DFT results

Within WC, an ultrathin sheet of SnSSe (fixed MoSSe cell) is found to have a density of states within about 0.2 eV of the Fermi level of 0.627 states/eV per atom.

Within GGA-PBE, Al3Zr10Sb3 in P-62m (under biaxial strain of -2.4% in the (0001) plane) is found to have a volume of 21 Å³ per atom.